FeIrRh3 (Cm)
functional: PBEsol
remark: not the ground state
energy of mixing from FeIr4 and FeRh4 in the I4/m structure: -10.99 meV/atom
Poisson's ratio (Hill average): 0.262
longitudinal speed of sound in a polycrystal: 5.861 km/s
transverse speed of sound in a polycrystal: 3.328 km/s
elastic Debye temperature: 465.7 K